compound  system  method  N↑ − N↓ in the atom's Voronoi cell [electrons]
monoclinic HfO₂  complex of a W atom occupying a Hf lattice site and the O vacancy (W_Hf–V_O), charge 0, spin 1, on the O site with 4 Hf at a mean 2.20 Å, about C1 symmetry, nucleus: Hf with 6 O at 2.02 to 2.24 Å, 3.36 Å from the atom with the most spin  PBEsol on HSE06 geometries  0.005
3C-SiC  Mn atom occupying a Si lattice site (Mn_Si), 3C polytype, charge -1, spin 2, about Cs symmetry, nucleus: Si with 4 C at 1.83 to 1.89 Å, 3.11 Å from the atom with the most spin  r²SCAN on HSE06 geometries  0.028